Relaxed structures from a DFT study of these cases:
- a 2-atom Sb cluster on monolayer MoTe2
- a single Sb adatom on monolayer MoTe2
- a 3-atom Sb cluster on monolayer MoTe2
- a 4-atom Sb cluster on monolayer MoTe2
- a 5-atom Sb cluster on monolayer MoTe2
- a 6-atom Sb cluster on monolayer MoTe2

They can include metastable forms and reference structures, such as a clean host or a free molecule. Learned potentials proposed many of the starting structures, and made any amorphous part.

A slab (Mo16SbTe32, net moment 1 μB), relaxed in r2SCAN+rVV10:
49
Lattice="14.1584 0 0 7.0792 12.2615 0 0 0 22.1" pbc="T T F"
Te 1.765 1.011 1.991
Te 5.311 1.005 1.976
Te 8.845 1.023 2.006
Te 12.391 1.023 2.008
Te 3.539 4.087 2.038
Te 7.097 4.095 1.98
Te 10.619 4.089 2.001
Te 14.147 4.089 1.99
Te 5.324 7.164 1.982
Te 8.85 7.153 2.014
Te 12.393 7.15 2.016
Te 15.915 7.162 1.977
Te 7.081 10.217 2.001
Te 10.619 10.222 2.016
Te 14.157 10.217 1.999
Te 17.697 10.213 2.007
Mo 3.541 0.022 3.8
Mo 10.618 -0.001 3.794
Mo 5.372 3.024 3.772
Mo 15.872 3.034 3.794
Mo 8.847 3.076 3.795
Mo 12.387 3.076 3.798
Mo 7.066 6.122 3.796
Mo 10.62 6.123 3.803
Mo 14.179 6.121 3.8
Mo 17.693 6.204 3.774
Mo 5.317 9.19 3.796
Mo 8.843 9.201 3.803
Mo 12.396 9.2 3.802
Mo 15.916 9.186 3.793
Mo 7.087 12.255 3.798
Mo 14.144 12.257 3.793
Te 3.549 4.092 5.463
Te 1.763 1.014 5.607
Te 5.314 1.028 5.606
Te 8.845 1.021 5.583
Te 12.387 1.022 5.586
Te 7.08 4.082 5.6
Te 10.616 4.084 5.598
Te 14.148 4.086 5.608
Te 8.844 7.149 5.589
Te 12.398 7.15 5.59
Te 5.307 7.157 5.6
Te 15.935 7.154 5.607
Te 7.075 10.217 5.598
Te 10.621 10.227 5.59
Te 14.162 10.22 5.595
Te 17.694 10.215 5.583
Sb 3.524 4.087 8.161

A slab (Mo16SbTe32, net moment 1 μB), relaxed in r2SCAN+rVV10:
49
Lattice="14.1584 0 0 7.0792 12.2615 0 0 0 22.1" pbc="T T F"
Te 1.753 1.028 1.974
Te 5.308 1.024 2.043
Te 8.864 1.027 1.979
Te 12.388 1.025 1.999
Te 3.531 4.096 1.992
Te 7.089 4.096 1.987
Te 10.614 4.085 2.015
Te 14.162 4.086 2.017
Te 5.309 7.148 2.01
Te 8.852 7.151 1.999
Te 12.389 7.154 2.014
Te 15.926 7.151 1.999
Te 7.082 10.22 2.004
Te 10.615 10.2 1.982
Te 14.163 10.201 1.985
Te 17.695 10.22 2.004
Mo 10.615 0.011 3.793
Mo 14.163 0.012 3.791
Mo 1.787 3.049 3.8
Mo 5.314 3.135 3.794
Mo 8.83 3.053 3.801
Mo 12.387 3.058 3.801
Mo 7.094 6.124 3.796
Mo 10.612 6.135 3.802
Mo 14.167 6.136 3.803
Mo 17.683 6.127 3.799
Mo 8.856 9.191 3.794
Mo 12.389 9.213 3.798
Mo 15.922 9.189 3.796
Mo 19.468 9.199 3.793
Mo 10.548 12.23 3.773
Mo 14.224 12.231 3.778
Te 5.308 1.017 5.464
Te 1.768 1.013 5.606
Te 8.851 1.016 5.606
Te 12.389 1.018 5.593
Te 3.536 4.097 5.607
Te 7.085 4.098 5.609
Te 10.612 4.082 5.59
Te 14.165 4.081 5.589
Te 5.311 7.153 5.582
Te 8.848 7.156 5.598
Te 12.388 7.16 5.59
Te 15.929 7.156 5.601
Te 7.08 10.221 5.584
Te 10.611 10.219 5.598
Te 14.167 10.216 5.6
Te 17.698 10.221 5.584
Sb 5.313 1.12 8.162

A slab (Mo16SbTe32, net moment 1 μB), relaxed in PBEsol:
49
Lattice="13.9651 0 0 6.9826 12.0942 0 0 0 21.7983" pbc="T T F"
Te 1.726 1.016 1.908
Te 8.746 1.016 1.911
Te 12.219 1.01 1.941
Te 3.481 4.041 1.926
Te 6.994 4.04 1.923
Te 8.73 7.054 1.939
Te 15.709 7.054 1.939
Te 6.986 10.081 1.944
Te 10.469 10.058 1.916
Te 13.97 10.06 1.921
Te 17.453 10.081 1.945
Te 5.238 1.01 1.986
Te 10.469 4.03 1.957
Te 13.97 4.03 1.958
Te 5.237 7.049 1.951
Te 12.22 7.057 1.956
Mo 0.007 0.012 3.741
Mo 10.468 0.013 3.742
Mo 1.766 3.006 3.749
Mo 8.706 3.008 3.749
Mo 5.24 3.098 3.739
Mo 6.997 6.039 3.745
Mo 17.442 6.041 3.746
Mo 5.237 9.073 3.742
Mo 8.736 9.067 3.743
Mo 12.218 9.091 3.747
Mo 15.703 9.065 3.745
Mo 10.395 12.059 3.716
Mo 14.042 12.062 3.723
Mo 12.219 3.016 3.751
Mo 10.466 6.052 3.752
Mo 13.975 6.053 3.753
Te 5.233 0.996 5.398
Te 10.466 4.026 5.547
Te 13.973 4.025 5.546
Te 5.238 7.054 5.539
Te 12.219 7.064 5.546
Te 6.984 10.082 5.542
Te 17.456 10.082 5.542
Te 1.749 1 5.569
Te 8.728 1.002 5.571
Te 12.221 1.002 5.551
Te 3.488 4.038 5.567
Te 6.986 4.038 5.57
Te 8.726 7.06 5.557
Te 15.713 7.059 5.559
Te 10.466 10.083 5.56
Te 13.972 10.079 5.56
Sb 5.214 1.064 8.082

A slab (Mo16SbTe32, net moment 1 μB), relaxed in rev-vdW-DF2:
49
Lattice="14.1524 0 0 7.0762 12.2564 0 0 0 22.0907" pbc="T T F"
Te 1.751 1.029 1.955
Te 5.308 1.024 2.03
Te 8.862 1.028 1.958
Te 12.383 1.024 1.983
Te 3.53 4.094 1.972
Te 7.085 4.094 1.969
Te 10.61 4.084 2
Te 14.156 4.085 2
Te 5.307 7.145 1.994
Te 8.848 7.148 1.982
Te 15.92 7.148 1.982
Te 12.384 7.151 1.999
Te 7.079 10.216 1.987
Te 10.61 10.194 1.963
Te 14.157 10.197 1.966
Te 17.688 10.216 1.988
Mo 10.61 0.013 3.791
Mo 14.158 0.012 3.79
Mo 1.788 3.048 3.798
Mo 8.825 3.049 3.799
Mo 5.31 3.137 3.793
Mo 12.383 3.057 3.8
Mo 7.091 6.122 3.795
Mo 10.606 6.133 3.801
Mo 14.161 6.134 3.802
Mo 17.676 6.124 3.796
Mo 5.308 9.195 3.792
Mo 8.853 9.187 3.793
Mo 12.382 9.211 3.796
Mo 15.915 9.186 3.794
Mo 10.538 12.222 3.769
Mo 14.227 12.225 3.775
Te 5.304 1.011 5.469
Te 1.769 1.014 5.622
Te 8.848 1.016 5.623
Te 12.384 1.017 5.607
Te 3.533 4.095 5.622
Te 7.082 4.095 5.625
Te 10.607 4.08 5.603
Te 14.159 4.08 5.603
Te 5.308 7.15 5.596
Te 8.844 7.154 5.613
Te 12.383 7.157 5.603
Te 15.923 7.153 5.615
Te 7.077 10.217 5.598
Te 10.606 10.216 5.614
Te 14.16 10.212 5.614
Te 17.69 10.216 5.598
Sb 5.291 1.077 8.191

A slab (Mo16Sb2Te32), relaxed in r2SCAN+rVV10:
50
Lattice="14.1584 0 0 7.0792 12.2615 0 0 0 22.1" pbc="T T F"
Te 1.771 1.022 1.996
Te 5.31 1.023 1.998
Te 8.848 1.022 1.998
Te 12.388 1.022 1.996
Te 3.54 4.094 2.009
Te 7.078 4.088 1.999
Te 10.618 4.088 1.998
Te 14.157 4.087 1.994
Te 5.304 7.149 2.009
Te 15.936 7.148 2.012
Te 8.848 7.152 1.999
Te 12.389 7.152 1.999
Te 7.08 10.217 1.996
Te 10.62 10.217 2.002
Te 14.159 10.218 1.999
Te 17.698 10.22 1.994
Mo 0 0 3.79
Mo 3.54 0.002 3.793
Mo 7.078 0 3.793
Mo 10.618 0.001 3.791
Mo 5.313 3.063 3.795
Mo 8.849 3.066 3.792
Mo 12.388 3.065 3.791
Mo 15.921 3.065 3.789
Mo 3.543 6.129 3.818
Mo 7.082 6.129 3.795
Mo 10.618 6.131 3.793
Mo 14.154 6.123 3.792
Mo 8.847 9.195 3.793
Mo 12.391 9.194 3.795
Mo 15.932 9.204 3.792
Mo 19.465 9.203 3.789
Te 1.767 1.021 5.586
Te 5.311 1.02 5.591
Te 8.85 1.022 5.586
Te 12.388 1.022 5.584
Te 3.538 4.068 5.592
Te 7.082 4.085 5.591
Te 10.619 4.086 5.586
Te 14.154 4.084 5.592
Te 5.324 7.164 5.592
Te 8.851 7.153 5.591
Te 12.388 7.151 5.589
Te 15.917 7.16 5.582
Te 7.078 10.22 5.586
Te 10.618 10.218 5.586
Te 14.159 10.22 5.589
Te 17.699 10.224 5.592
Sb 4.508 5.572 8.95
Sb 16.511 6.793 9.246

A slab (Mo16Sb2Te32), relaxed in r2SCAN+rVV10:
50
Lattice="14.1584 0 0 7.0792 12.2615 0 0 0 22.1" pbc="T T F"
Te 1.763 1.018 2.01
Te 5.308 1.022 1.998
Te 8.848 1.023 1.995
Te 12.391 1.02 2.003
Te 3.538 4.088 2
Te 7.077 4.089 2.002
Te 10.618 4.087 1.996
Te 14.159 4.087 1.998
Te 5.308 7.154 2.001
Te 8.848 7.153 1.998
Te 12.39 7.151 1.998
Te 15.93 7.152 2.001
Te 7.08 10.224 2.01
Te 10.623 10.215 1.989
Te 14.161 10.217 1.998
Te 17.7 10.217 1.999
Mo 7.08 0.001 3.79
Mo 10.614 0 3.79
Mo 14.151 0.002 3.813
Mo 5.305 3.065 3.795
Mo 8.85 3.065 3.792
Mo 12.388 3.069 3.79
Mo 15.926 3.072 3.795
Mo 3.54 6.13 3.797
Mo 7.078 6.134 3.795
Mo 10.618 6.13 3.79
Mo 14.159 6.13 3.793
Mo 8.862 9.199 3.789
Mo 12.389 9.195 3.791
Mo 15.93 9.196 3.793
Mo 19.465 9.195 3.797
Mo 10.624 12.248 3.788
Te 1.78 1.024 5.582
Te 5.31 1.019 5.585
Te 8.847 1.022 5.587
Te 12.371 1.03 5.591
Te 3.539 4.087 5.593
Te 7.079 4.087 5.587
Te 10.618 4.089 5.587
Te 14.156 4.09 5.593
Te 5.309 7.152 5.594
Te 8.852 7.153 5.586
Te 12.389 7.153 5.586
Te 15.927 7.154 5.589
Te 7.087 10.206 5.59
Te 10.626 10.215 5.595
Te 14.159 10.218 5.585
Te 17.696 10.22 5.593
Sb 20.477 11.412 9.067
Sb 0.869 1.03 9.188

A slab (Mo16Sb2Te32), relaxed in r2SCAN+rVV10:
50
Lattice="14.1584 0 0 7.0792 12.2615 0 0 0 22.1" pbc="T T F"
Te 1.77 1.021 2
Te 5.31 1.022 2.002
Te 8.849 1.022 2.001
Te 12.389 1.021 2.001
Te 3.539 4.083 1.995
Te 7.08 4.089 2.002
Te 10.619 4.086 1.999
Te 14.158 4.086 2
Te 5.311 7.152 2.005
Te 8.848 7.152 2.002
Te 12.388 7.153 1.998
Te 15.925 7.153 1.995
Te 7.081 10.22 1.997
Te 10.618 10.218 2.001
Te 14.159 10.219 2.003
Te 17.698 10.22 1.999
Mo 0.001 -0.001 3.795
Mo 3.54 0 3.795
Mo 7.08 0.002 3.796
Mo 10.618 0 3.795
Mo 1.77 3.064 3.793
Mo 5.308 3.068 3.794
Mo 8.85 3.065 3.794
Mo 12.389 3.065 3.795
Mo 7.083 6.128 3.8
Mo 10.621 6.129 3.792
Mo 14.158 6.132 3.792
Mo 17.688 6.124 3.787
Mo 8.846 9.198 3.794
Mo 12.388 9.195 3.794
Mo 15.932 9.194 3.794
Mo 19.47 9.206 3.792
Te 1.77 1.022 5.589
Te 5.309 1.024 5.589
Te 8.85 1.023 5.59
Te 12.389 1.022 5.589
Te 3.538 4.086 5.591
Te 7.08 4.083 5.593
Te 10.62 4.087 5.589
Te 14.159 4.088 5.587
Te 5.301 7.154 5.566
Te 8.856 7.155 5.589
Te 12.389 7.151 5.588
Te 15.926 7.151 5.589
Te 7.08 10.22 5.594
Te 10.619 10.218 5.589
Te 14.16 10.216 5.587
Te 17.697 10.219 5.592
Sb 6.579 6.699 8.867
Sb 5.19 8.009 10.463

A slab (Mo16Sb2Te32), relaxed in PBEsol:
50
Lattice="13.9651 0 0 6.9826 12.0942 0 0 0 21.7983" pbc="T T F"
Te 1.748 1.01 1.933
Te 5.237 1.012 1.935
Te 8.726 1.008 1.931
Te 12.219 1.008 1.929
Te 6.979 4.034 1.94
Te 10.472 4.033 1.932
Te 13.963 4.032 1.93
Te 8.725 7.053 1.936
Te 12.222 7.053 1.938
Te 6.982 10.075 1.933
Te 10.475 10.078 1.939
Te 13.968 10.077 1.938
Te 17.455 10.08 1.93
Te 3.493 4.045 1.957
Te 5.226 7.047 1.958
Te 15.725 7.047 1.965
Mo 0 0 3.732
Mo 3.492 0.003 3.739
Mo 6.982 0.001 3.738
Mo 10.473 0.002 3.733
Mo 5.241 3.019 3.747
Mo 8.73 3.023 3.736
Mo 12.217 3.023 3.734
Mo 15.699 3.023 3.736
Mo 6.988 6.046 3.747
Mo 10.472 6.047 3.738
Mo 13.959 6.035 3.743
Mo 8.726 9.068 3.739
Mo 12.223 9.069 3.742
Mo 15.718 9.083 3.743
Mo 19.196 9.081 3.736
Mo 3.497 6.044 3.789
Te 1.741 1.006 5.54
Te 5.239 1.002 5.548
Te 8.73 1.009 5.54
Te 12.219 1.008 5.536
Te 10.474 4.029 5.54
Te 8.734 7.057 5.548
Te 12.215 7.053 5.545
Te 15.692 7.066 5.548
Te 6.982 10.083 5.54
Te 10.473 10.079 5.541
Te 13.964 10.083 5.544
Te 3.489 4 5.559
Te 6.991 4.026 5.55
Te 13.954 4.022 5.55
Te 5.262 7.073 5.559
Te 17.459 10.093 5.55
Sb 4.5 5.466 8.6
Sb 16.305 6.698 8.952

A slab (Mo16Sb2Te32), relaxed in rev-vdW-DF2:
50
Lattice="14.1524 0 0 7.0762 12.2564 0 0 0 22.0907" pbc="T T F"
Te 1.77 1.021 1.979
Te 5.307 1.022 1.98
Te 8.844 1.022 1.98
Te 12.383 1.022 1.979
Te 3.538 4.092 1.991
Te 7.075 4.086 1.982
Te 10.613 4.087 1.981
Te 14.15 4.085 1.976
Te 5.301 7.146 1.992
Te 8.845 7.149 1.981
Te 12.384 7.149 1.983
Te 15.93 7.145 1.998
Te 7.077 10.213 1.979
Te 10.616 10.213 1.986
Te 14.154 10.213 1.983
Te 17.689 10.216 1.976
Mo 0 0 3.788
Mo 3.539 0.003 3.792
Mo 7.075 0.001 3.791
Mo 10.613 0 3.789
Mo 5.31 3.061 3.792
Mo 8.846 3.064 3.789
Mo 12.383 3.065 3.789
Mo 15.913 3.064 3.787
Mo 3.543 6.125 3.818
Mo 7.081 6.128 3.793
Mo 10.613 6.129 3.792
Mo 14.147 6.119 3.792
Mo 8.843 9.19 3.792
Mo 12.387 9.191 3.794
Mo 15.927 9.201 3.792
Mo 19.456 9.2 3.787
Te 1.766 1.021 5.599
Te 5.308 1.02 5.605
Te 8.846 1.022 5.6
Te 12.383 1.022 5.597
Te 3.536 4.065 5.605
Te 7.08 4.083 5.604
Te 10.614 4.084 5.6
Te 14.147 4.08 5.607
Te 8.847 7.15 5.605
Te 12.382 7.148 5.603
Te 5.323 7.162 5.606
Te 15.911 7.156 5.598
Te 7.075 10.216 5.599
Te 10.614 10.214 5.6
Te 14.153 10.216 5.603
Te 17.692 10.221 5.607
Sb 4.486 5.585 8.926
Sb 16.462 6.822 9.235

A slab (Mo16Sb2Te32), relaxed in PBEsol:
50
Lattice="13.9651 0 0 6.9826 12.0942 0 0 0 21.7983" pbc="T T F"
Te 1.746 1.006 1.935
Te 5.238 1.01 1.937
Te 8.728 1.01 1.938
Te 12.219 1.006 1.935
Te 3.493 4.03 1.934
Te 6.983 4.035 1.944
Te 10.472 4.031 1.936
Te 13.965 4.032 1.934
Te 12.217 7.054 1.935
Te 15.712 7.054 1.934
Te 6.983 10.077 1.938
Te 10.47 10.077 1.94
Te 13.965 10.078 1.94
Te 17.46 10.077 1.94
Te 5.239 7.056 1.95
Te 8.726 7.056 1.951
Mo 0 0 3.739
Mo 3.492 0.001 3.74
Mo 6.983 0.003 3.741
Mo 10.473 0.001 3.74
Mo 1.746 3.022 3.737
Mo 5.235 3.025 3.742
Mo 8.73 3.025 3.743
Mo 12.219 3.023 3.737
Mo 10.481 6.042 3.741
Mo 13.965 6.049 3.737
Mo 17.449 6.041 3.74
Mo 5.242 9.078 3.748
Mo 8.724 9.078 3.749
Mo 12.216 9.068 3.741
Mo 15.714 9.067 3.741
Mo 6.983 6.044 3.756
Te 1.745 1.009 5.542
Te 5.237 1.008 5.544
Te 8.728 1.007 5.545
Te 12.22 1.009 5.542
Te 3.486 4.027 5.546
Te 10.479 4.026 5.547
Te 13.965 4.031 5.54
Te 5.228 7.056 5.545
Te 8.736 7.057 5.546
Te 12.224 7.053 5.545
Te 15.707 7.053 5.545
Te 10.477 10.083 5.548
Te 13.966 10.078 5.542
Te 17.453 10.082 5.547
Te 6.983 4.025 5.555
Te 6.982 10.09 5.556
Sb 6.955 6.593 8.558
Sb 6.787 8.392 10.285

A slab (Mo16Sb2Te32), relaxed in rev-vdW-DF2:
50
Lattice="14.1524 0 0 7.0762 12.2564 0 0 0 22.0907" pbc="T T F"
Te 1.77 1.021 1.976
Te 5.309 1.024 1.987
Te 8.847 1.023 1.986
Te 12.382 1.02 1.981
Te 3.54 4.087 1.981
Te 7.076 4.088 1.986
Te 10.611 4.083 1.983
Te 14.151 4.084 1.982
Te 8.843 7.146 1.982
Te 12.381 7.149 1.98
Te 15.918 7.146 1.973
Te 5.306 7.159 1.998
Te 7.072 10.212 1.986
Te 10.617 10.214 1.977
Te 14.154 10.214 1.984
Te 17.699 10.208 1.996
Mo 0.004 0.007 3.785
Mo 3.536 -0.001 3.789
Mo 7.08 0.001 3.793
Mo 10.617 0.002 3.796
Mo 1.772 3.062 3.788
Mo 5.308 3.069 3.795
Mo 8.845 3.066 3.795
Mo 12.381 3.063 3.79
Mo 7.08 6.128 3.799
Mo 10.614 6.127 3.79
Mo 14.151 6.13 3.789
Mo 17.674 6.13 3.788
Mo 5.311 9.199 3.817
Mo 8.853 9.19 3.784
Mo 12.382 9.191 3.788
Mo 15.921 9.179 3.787
Te 1.77 1.023 5.6
Te 5.306 1.02 5.599
Te 8.845 1.022 5.605
Te 12.386 1.024 5.604
Te 3.532 4.086 5.6
Te 7.076 4.084 5.608
Te 10.617 4.087 5.602
Te 14.151 4.085 5.595
Te 5.299 7.138 5.605
Te 12.382 7.148 5.598
Te 15.913 7.146 5.607
Te 8.85 7.151 5.607
Te 7.102 10.224 5.596
Te 10.616 10.213 5.599
Te 14.153 10.21 5.597
Te 17.678 10.217 5.605
Sb 6.192 8.295 9.052
Sb 18.781 10.261 9.213

A slab (Mo16Sb3Te32, net moment 1 μB), relaxed in r2SCAN+rVV10:
51
Lattice="14.1584 0 0 7.0792 12.2615 0 0 0 22.1" pbc="T T F"
Te 1.77 1.025 2.001
Te 5.306 1.02 2.008
Te 8.849 1.017 2
Te 12.389 1.028 1.985
Te 3.539 4.086 1.999
Te 7.076 4.084 1.999
Te 10.618 4.087 1.993
Te 14.165 4.088 1.998
Te 8.852 7.15 1.99
Te 5.306 7.153 2.001
Te 12.391 7.155 2
Te 15.932 7.152 2
Te 7.07 10.216 2.027
Te 10.62 10.22 1.997
Te 14.156 10.22 1.996
Te 17.701 10.216 2.003
Mo 10.634 0.008 3.788
Mo 14.149 0.03 3.794
Mo 1.775 3.065 3.798
Mo 5.306 3.068 3.797
Mo 8.852 3.065 3.791
Mo 12.389 3.068 3.785
Mo 3.541 6.127 3.796
Mo 7.085 6.133 3.786
Mo 10.618 6.129 3.79
Mo 14.161 6.131 3.792
Mo 8.869 9.18 3.792
Mo 12.388 9.2 3.794
Mo 15.921 9.198 3.789
Mo 19.447 9.179 3.815
Mo 10.611 12.257 3.8
Mo 14.16 12.255 3.796
Te 7.083 10.22 5.546
Te 1.767 1.027 5.597
Te 5.31 1.021 5.589
Te 8.857 1.019 5.586
Te 12.381 1.038 5.597
Te 3.539 4.088 5.596
Te 7.083 4.089 5.584
Te 10.621 4.087 5.584
Te 14.156 4.09 5.586
Te 5.312 7.129 5.599
Te 8.854 7.144 5.593
Te 12.39 7.152 5.584
Te 15.929 7.155 5.591
Te 10.623 10.215 5.596
Te 14.157 10.216 5.593
Te 17.677 10.228 5.597
Sb 6.789 9.785 8.797
Sb 18.517 8.607 8.992
Sb 18.744 11.407 9.072

A slab (Mo16Sb3Te32, net moment 1 μB), relaxed in r2SCAN+rVV10:
51
Lattice="14.1584 0 0 7.0792 12.2615 0 0 0 22.1" pbc="T T F"
Te 1.772 1.022 1.999
Te 5.306 1.02 2.009
Te 8.845 1.023 1.998
Te 12.389 1.026 1.989
Te 3.54 4.085 1.997
Te 7.077 4.089 1.999
Te 10.619 4.087 1.992
Te 14.162 4.088 1.999
Te 5.311 7.156 2.003
Te 8.854 7.152 1.989
Te 12.392 7.157 1.998
Te 15.929 7.155 1.996
Te 7.074 10.211 2.024
Te 10.618 10.216 2.003
Te 14.158 10.218 2.001
Te 17.699 10.215 2
Mo 10.624 0.005 3.783
Mo 14.153 0.022 3.792
Mo 1.774 3.063 3.795
Mo 5.306 3.07 3.797
Mo 8.85 3.069 3.79
Mo 12.386 3.065 3.788
Mo 7.092 6.136 3.788
Mo 10.621 6.127 3.786
Mo 14.16 6.133 3.791
Mo 17.693 6.127 3.788
Mo 8.864 9.176 3.798
Mo 12.389 9.199 3.798
Mo 15.927 9.197 3.795
Mo 19.446 9.189 3.814
Mo 10.611 12.257 3.801
Mo 14.159 12.258 3.797
Te 1.768 1.026 5.596
Te 5.309 1.022 5.589
Te 8.853 1.025 5.584
Te 12.383 1.03 5.592
Te 3.538 4.09 5.593
Te 7.082 4.093 5.588
Te 10.621 4.088 5.585
Te 14.157 4.088 5.583
Te 5.309 7.131 5.592
Te 8.858 7.138 5.596
Te 12.39 7.149 5.585
Te 15.93 7.151 5.591
Te 7.08 10.224 5.559
Te 10.622 10.213 5.599
Te 14.16 10.216 5.595
Te 17.682 10.232 5.595
Sb 18.434 8.565 8.9
Sb 6.486 10.129 8.869
Sb 6.849 7.418 9.045

A slab (Mo16Sb3Te32, net moment 1 μB), relaxed in r2SCAN+rVV10:
51
Lattice="14.1584 0 0 7.0792 12.2615 0 0 0 22.1" pbc="T T F"
Te 1.769 1.019 1.996
Te 5.309 1.022 1.999
Te 8.85 1.022 1.998
Te 12.389 1.021 1.999
Te 3.542 4.089 1.997
Te 7.079 4.089 1.998
Te 10.618 4.089 2.003
Te 14.158 4.087 1.998
Te 5.31 7.153 2.003
Te 8.851 7.152 2.005
Te 12.387 7.153 2.004
Te 15.928 7.153 1.999
Te 7.079 10.217 2.002
Te 10.617 10.218 1.997
Te 14.159 10.218 1.998
Te 17.698 10.218 2.003
Mo 0 0.001 3.795
Mo 7.08 -0.001 3.792
Mo 10.619 0.002 3.795
Mo 1.774 3.062 3.788
Mo 5.31 3.067 3.792
Mo 8.843 3.064 3.792
Mo 12.39 3.063 3.793
Mo 7.079 6.129 3.796
Mo 10.618 6.131 3.802
Mo 14.161 6.131 3.793
Mo 17.696 6.131 3.795
Mo 5.31 9.196 3.797
Mo 8.851 9.197 3.795
Mo 12.387 9.203 3.791
Mo 15.926 9.195 3.795
Mo 10.617 12.26 3.792
Te 1.771 1.022 5.588
Te 5.309 1.022 5.585
Te 8.847 1.021 5.588
Te 12.39 1.022 5.593
Te 3.539 4.086 5.588
Te 7.077 4.086 5.591
Te 10.616 4.079 5.586
Te 14.165 4.083 5.578
Te 5.308 7.152 5.59
Te 8.847 7.154 5.592
Te 12.394 7.161 5.584
Te 15.928 7.152 5.593
Te 7.08 10.219 5.59
Te 10.619 10.22 5.591
Te 14.158 10.22 5.588
Te 17.697 10.219 5.589
Sb 11.144 5.85 8.968
Sb 13.502 4.565 9.328
Sb 11.916 5.506 11.534

A slab (Mo16Sb3Te32, net moment 1 μB), relaxed in PBEsol:
51
Lattice="13.9651 0 0 6.9826 12.0942 0 0 0 21.7983" pbc="T T F"
Te 1.745 1.006 1.933
Te 5.234 1.007 1.945
Te 8.727 1.008 1.935
Te 12.219 1.009 1.927
Te 3.491 4.032 1.931
Te 6.98 4.038 1.936
Te 10.474 4.031 1.929
Te 13.968 4.032 1.932
Te 8.733 7.053 1.921
Te 12.222 7.057 1.931
Te 15.714 7.059 1.935
Te 10.471 10.074 1.942
Te 13.968 10.077 1.936
Te 17.462 10.072 1.949
Te 5.239 7.067 1.956
Te 6.972 10.068 1.977
Mo 10.479 0.007 3.734
Mo 13.958 0.028 3.743
Mo 1.749 3.021 3.737
Mo 5.232 3.031 3.741
Mo 8.729 3.027 3.735
Mo 12.219 3.023 3.733
Mo 10.475 6.047 3.73
Mo 13.966 6.048 3.734
Mo 17.448 6.04 3.736
Mo 7.006 6.057 3.738
Mo 8.744 9.038 3.749
Mo 12.223 9.07 3.74
Mo 15.708 9.07 3.747
Mo 10.464 12.091 3.745
Mo 13.968 12.09 3.741
Mo 19.178 9.068 3.785
Te 5.237 1.009 5.54
Te 8.73 1.014 5.54
Te 3.486 4.03 5.547
Te 6.986 4.037 5.541
Te 10.477 4.033 5.536
Te 13.964 4.033 5.536
Te 12.221 7.049 5.538
Te 6.994 10.092 5.522
Te 10.482 10.073 5.548
Te 13.961 10.077 5.55
Te 1.747 1.017 5.551
Te 12.213 1.022 5.553
Te 5.241 7.025 5.56
Te 8.74 7.035 5.566
Te 15.709 7.049 5.55
Te 17.427 10.094 5.566
Sb 6.672 7.381 8.738
Sb 18.075 8.52 8.692
Sb 6.301 10.111 8.668

A slab (Mo16Sb3Te32, net moment 1 μB), relaxed in rev-vdW-DF2:
51
Lattice="14.1524 0 0 7.0762 12.2564 0 0 0 22.0907" pbc="T T F"
Te 1.769 1.022 1.981
Te 5.304 1.02 1.99
Te 8.842 1.022 1.981
Te 12.383 1.025 1.973
Te 3.538 4.083 1.978
Te 7.074 4.087 1.981
Te 10.615 4.085 1.976
Te 14.156 4.086 1.983
Te 8.851 7.149 1.968
Te 5.309 7.154 1.99
Te 12.387 7.153 1.98
Te 15.922 7.152 1.98
Te 7.071 10.207 2.009
Te 10.613 10.211 1.985
Te 14.152 10.214 1.982
Te 17.692 10.21 1.985
Mo 10.619 0.006 3.783
Mo 14.147 0.024 3.792
Mo 1.773 3.062 3.793
Mo 5.304 3.069 3.794
Mo 8.846 3.067 3.788
Mo 12.383 3.064 3.788
Mo 7.095 6.134 3.785
Mo 10.616 6.127 3.784
Mo 14.154 6.13 3.79
Mo 17.684 6.122 3.787
Mo 8.861 9.168 3.796
Mo 12.385 9.194 3.794
Mo 15.919 9.194 3.794
Mo 19.438 9.188 3.816
Mo 10.606 12.253 3.797
Mo 14.154 12.253 3.794
Te 1.768 1.026 5.609
Te 5.307 1.022 5.601
Te 8.848 1.025 5.598
Te 12.377 1.03 5.608
Te 3.536 4.086 5.607
Te 7.079 4.092 5.6
Te 10.616 4.087 5.598
Te 14.152 4.087 5.598
Te 5.309 7.126 5.605
Te 8.853 7.134 5.615
Te 12.383 7.146 5.599
Te 15.923 7.148 5.606
Te 7.081 10.221 5.572
Te 10.619 10.209 5.607
Te 14.151 10.213 5.607
Te 17.671 10.226 5.611
Sb 18.355 8.552 8.885
Sb 6.423 10.134 8.861
Sb 6.793 7.393 8.994

A slab (Mo16Sb3Te32, net moment 1 μB), relaxed in PBEsol:
51
Lattice="13.9651 0 0 6.9826 12.0942 0 0 0 21.7983" pbc="T T F"
Te 1.745 1.01 1.932
Te 5.234 1.01 1.932
Te 8.729 1.01 1.927
Te 12.22 1.008 1.938
Te 3.486 4.034 1.937
Te 6.982 4.035 1.934
Te 10.473 4.028 1.924
Te 13.968 4.039 1.946
Te 5.237 7.055 1.93
Te 8.728 7.056 1.93
Te 6.984 10.076 1.947
Te 10.477 10.079 1.937
Te 13.967 10.085 1.918
Te 17.45 10.071 1.943
Te 12.237 7.051 1.988
Te 15.7 7.051 1.954
Mo 0.005 0.005 3.741
Mo 3.486 0.002 3.738
Mo 6.986 -0.001 3.728
Mo 10.467 0.002 3.736
Mo 1.744 3.017 3.744
Mo 5.237 3.025 3.734
Mo 8.731 3.023 3.733
Mo 12.212 3.03 3.735
Mo 3.501 6.05 3.737
Mo 10.443 6.021 3.741
Mo 6.984 6.054 3.738
Mo 5.235 9.06 3.743
Mo 8.739 9.062 3.744
Mo 12.24 9.117 3.745
Mo 15.682 9.08 3.744
Mo 13.993 6.019 3.788
Te 5.24 1.01 5.535
Te 8.723 1.011 5.538
Te 12.214 1.007 5.538
Te 3.495 4.032 5.546
Te 6.982 4.03 5.536
Te 5.241 7.051 5.549
Te 12.204 7.057 5.5
Te 6.983 10.078 5.54
Te 10.473 10.09 5.548
Te 17.448 10.078 5.541
Te 1.749 1.004 5.551
Te 10.465 4.019 5.555
Te 13.968 3.992 5.569
Te 8.72 7.052 5.553
Te 15.738 7.073 5.572
Te 13.974 10.1 5.571
Sb 12.311 6.428 8.575
Sb 14.491 8.149 8.741
Sb 14.799 5.387 8.766
